First-principles data

compound  method  result
cubic nickel monoaluminide (110)/cubic V3Ge(110) interface  r²SCAN+rVV10  interface separation energy 4.30 J m⁻²; closest atomic contact across the interface 2.47 Å; work function of NiAl minus that of V3Ge 0.920 eV
film of hexagonal scandium oxysulfide (0001) on cubic rubidium hydride (100)  r²SCAN+rVV10 with HSE06 band edges  Ev(Sc2O2S) - Ev(RbH) -0.307 eV; Ec(Sc2O2S) - Ec(RbH) -0.966 eV